DFT results

Task: estimate the DFT (r2SCAN) result for polar orthorhombic (Pca21) ZrO2 with Si on 3.12% of the cation sites and uncompensated vacancies on 3.12% of the O sites (stress-free, one quasi-random Zr31SiO62 cell, single domain, axis 1 the long one and 3 along the polarization as counted from fluorite) (remark: not checked against measurements).
Answer: piezoelectric charge constant d33 -3.8 pm/V, piezoelectric charge constant d31 -2.8 pm/V, piezoelectric charge constant d32 -1.3 pm/V, piezoelectric charge constant d15 -3.1 pm/V, piezoelectric charge constant d24 13.3 pm/V and substrate-clamped piezoelectric response d33,f along c -5.08 pm/V

Task: estimate the DFT (r2SCAN) result for wurtzite Zn₀.₆₇Mg₀.₃₃O containing 4.17 at.% calcium relative to total cations (single-domain, fully relaxed Zn₃₀Mg₁₆Ca₂O₄₈ supercell, one special quasi-random structure) (remark: the same calculation in r2SCAN+rVV10 missed its lab check).
Answer: piezoelectric charge constant d33 17.2 pm/V, piezoelectric charge constant d31 -7.7 pm/V, piezoelectric charge constant d15 -10.5 pm/V and substrate-clamped piezoelectric response d33,f along c 8.28 pm/V

Q: What does DFT (LDA) give for wurtzite-type GaN with zinc substituted on 8.33% and silicon on 8.33% of the cation sites (single-domain, fully relaxed Ga₄₀Zn₄Si₄N₄₈ supercell, one special quasi-random structure) (remark: the same calculation in r2SCAN+rVV10 missed its lab check)?
A: The piezoelectric charge constant d33 is 2.7 pm/V, the piezoelectric charge constant d31 is -1.5 pm/V, the piezoelectric charge constant d15 is -3.3 pm/V and the substrate-clamped piezoelectric response d33,f along c is 1.95 pm/V.

Task: estimate the r2SCAN+rVV10 result for polar orthorhombic (Pca21) ZrO2 with Sn on 6.25% of the cation sites and uncompensated vacancies on 3.12% of the O sites (stress-free, one quasi-random Zr30Sn2O62 cell, single domain, axis 1 the long one and 3 along the polarization as counted from fluorite) (remark: not checked against measurements).
Answer: piezoelectric charge constant d33 -1.5 pm/V, piezoelectric charge constant d31 -3.4 pm/V, piezoelectric charge constant d32 -4.5 pm/V, piezoelectric charge constant d15 -4.3 pm/V, piezoelectric charge constant d24 8.7 pm/V and substrate-clamped piezoelectric response d33,f along c -3.96 pm/V

Q: What does hybrid DFT (HSE06) give for Pca2_1 HfO₂:(Y,Ti) with 6.25% Y and 3.12% Ti on the cation sublattice and 1.56% charge-compensating V_O on the O sublattice (unstressed, one Hf₂₉Y₂TiO₆₃ special quasi-random structure, single-domain, long axis labelled 1, positive 3 along the polarization relative to the fluorite parent phase) (remark: not checked against measurements)?
A: The piezoelectric charge constant d33 is -1.7 pm/V, the piezoelectric charge constant d31 is -6.4 pm/V, the piezoelectric charge constant d32 is -1.6 pm/V, the piezoelectric charge constant d15 is -4.7 pm/V, the piezoelectric charge constant d24 is 5.9 pm/V and the substrate-clamped piezoelectric response d33,f along c is -3.68 pm/V.

Task: estimate the r2SCAN+rVV10 result for O-deficient orthorhombic Pca2_1 Hf₀.₇₅Zr₀.₂₅O₂ with uncompensated vacancies on 4.69% of the O sites (unstressed, one Hf₂₄Zr₈O₆₁ special quasi-random structure, single-domain, long axis labelled 1, positive 3 along the polarization relative to the fluorite parent phase) (remark: not checked against measurements).
Answer: piezoelectric charge constant d33 -3.7 pm/V, piezoelectric charge constant d31 -1.5 pm/V, piezoelectric charge constant d32 -2.0 pm/V, piezoelectric charge constant d15 -1.9 pm/V, piezoelectric charge constant d24 6.9 pm/V and substrate-clamped piezoelectric response d33,f along c -4.84 pm/V

Q: What does r2SCAN+rVV10 give for polar orthorhombic (Pca21) ZrO2 with In on 3.12% of the cation sites and Ta on 3.12% of the cation sites (stress-free, one quasi-random Zr30InTaO64 cell, single domain, axis 1 the long one and 3 along the polarization as counted from fluorite) (remark: not checked against measurements)?
A: The piezoelectric charge constant d33 is -2.6 pm/V, the piezoelectric charge constant d31 is -3.1 pm/V, the piezoelectric charge constant d32 is -2.9 pm/V, the piezoelectric charge constant d15 is -3.1 pm/V, the piezoelectric charge constant d24 is 8.3 pm/V and the substrate-clamped piezoelectric response d33,f along c is -4.50 pm/V.

Q: What does DFT-PBEsol give for wurtzite Zn0.67Mg0.33O with uncompensated vacancies on 2.08% of the O sites (stress-free, one quasi-random Zn32Mg16O47 cell, single domain) (remark: the same calculation in r2SCAN+rVV10 missed its lab check)?
A: The piezoelectric charge constant d33 is 14.4 pm/V, the piezoelectric charge constant d31 is -6.7 pm/V, the piezoelectric charge constant d15 is -10.5 pm/V and the substrate-clamped piezoelectric response d33,f along c is 7.32 pm/V.

Task: estimate the DFT (r2SCAN) result for wurtzite AlN with 8.33% In on the cation sublattice, the In atoms filling neighboring basal planes in turn (unstrained single-domain Al₄₄In₄N₄₈ supercell) (remark: the same calculation in r2SCAN+rVV10 missed its lab check).
Answer: piezoelectric charge constant d33 4.8 pm/V, piezoelectric charge constant d31 -2.1 pm/V, piezoelectric charge constant d15 -2.9 pm/V and substrate-clamped piezoelectric response d33,f along c 3.67 pm/V

Task: estimate the r2SCAN+rVV10 result for polar orthorhombic (space group No. 29) ZrO₂ with Ge on 3.12% of cation sites and uncompensated V_O on 3.12% of the O sublattice (unstressed, one Zr₃₁GeO₆₂ special quasi-random structure, single-domain, long axis labelled 1, positive 3 along the polarization relative to the fluorite parent phase) (remark: not checked against measurements).
Answer: piezoelectric charge constant d33 -2.8 pm/V, piezoelectric charge constant d31 -2.2 pm/V, piezoelectric charge constant d32 -4.0 pm/V, piezoelectric charge constant d15 -2.8 pm/V, piezoelectric charge constant d24 8.6 pm/V and substrate-clamped piezoelectric response d33,f along c -4.86 pm/V

Task: estimate the r2SCAN+rVV10 result for polar orthorhombic (Pca21) HfO2 with Y on 6.25% of the cation sites and Nb on 6.25% of the cation sites (stress-free, one quasi-random Hf28Y2Nb2O64 cell, single domain, axis 1 the long one and 3 along the polarization as counted from fluorite) (remark: not checked against measurements).
Answer: piezoelectric charge constant d33 -2.2 pm/V, piezoelectric charge constant d31 -3.0 pm/V, piezoelectric charge constant d32 -1.9 pm/V, piezoelectric charge constant d15 -2.5 pm/V, piezoelectric charge constant d24 7.3 pm/V and substrate-clamped piezoelectric response d33,f along c -3.73 pm/V

Q: What does DFT-PBEsol give for wurtzite Al₀.₆₇Sc₀.₃₃N with Mg on 4.17% of the cation sites and O on 4.17% of the anion sites (single-domain, fully relaxed Al₃₀Sc₁₆Mg₂N₄₆O₂ supercell, one special quasi-random structure) (remark: the same calculation in r2SCAN+rVV10 missed its lab check)?
A: The piezoelectric charge constant d33 is 43.4 pm/V, the piezoelectric charge constant d31 is -14.9 pm/V, the piezoelectric charge constant d15 is -2.3 pm/V and the substrate-clamped piezoelectric response d33,f along c is 19.00 pm/V.

Task: estimate the DFT (LDA) result for wurtzite AlN containing 33.3 at.% gallium relative to total cations (single-domain, fully relaxed Al₃₂Ga₁₆N₄₈ supercell, one special quasi-random structure) (remark: the same calculation in r2SCAN+rVV10 missed its lab check).
Answer: piezoelectric charge constant d33 4.4 pm/V, piezoelectric charge constant d31 -2.0 pm/V, piezoelectric charge constant d15 -3.5 pm/V and substrate-clamped piezoelectric response d33,f along c 3.27 pm/V

Task: estimate the DFT-PBEsol result for Pca2_1 ZrO₂:(La,Ga) with 3.12% La and 3.12% Ga on the cation sublattice and 1.56% charge-compensating V_O on the O sublattice (unstressed, one Zr₃₀LaGaO₆₃ special quasi-random structure, single-domain, long axis labelled 1, positive 3 along the polarization relative to the fluorite parent phase) (remark: not checked against measurements).
Answer: piezoelectric charge constant d33 -3.3 pm/V, piezoelectric charge constant d31 -1.7 pm/V, piezoelectric charge constant d32 -4.0 pm/V, piezoelectric charge constant d15 -2.4 pm/V, piezoelectric charge constant d24 8.0 pm/V and substrate-clamped piezoelectric response d33,f along c -5.12 pm/V

Task: estimate the DFT (r2SCAN) result for Pca21-phase HfO₂ in which Ce fills adjacent cation planes normal to a in turn, on 12.5% of the cation sites (zero stress, Hf₂₈Ce₄O₆₄ supercell, single domain, axis 1 ∥ long axis, axis 3 ∥ P (fluorite reference)) (remark: not checked against measurements).
Answer: piezoelectric charge constant d33 -2.6 pm/V, piezoelectric charge constant d31 -3.5 pm/V, piezoelectric charge constant d32 -2.1 pm/V, piezoelectric charge constant d15 -3.0 pm/V, piezoelectric charge constant d24 6.9 pm/V and substrate-clamped piezoelectric response d33,f along c -4.33 pm/V

Task: estimate the r2SCAN+rVV10 result for polar orthorhombic ZrO₂ (space group Pca2_1) with 12.5% of the cations replaced by Al and 12.5% by Ta (unstressed, one Zr₂₄Al₄Ta₄O₆₄ special quasi-random structure, single-domain, long axis labelled 1, positive 3 along the polarization relative to the fluorite parent phase) (remark: not checked against measurements; uncertain, as one strain is very soft).
Answer: piezoelectric charge constant d33 -3.1 pm/V, piezoelectric charge constant d31 -11.6 pm/V, piezoelectric charge constant d32 -1.9 pm/V, piezoelectric charge constant d15 -10.5 pm/V and piezoelectric charge constant d24 8.6 pm/V